| crystal | symmetry | method | nearest neighbours (Hf–F) [Å] | nearest neighbours (Ag–F) [Å] | nearest neighbours (Cs–F) [Å] |
|---|---|---|---|---|---|
| monoclinic CsAg2HfF8 | C2/m | r2SCAN | 2.00 | 2.14 | 2.97 |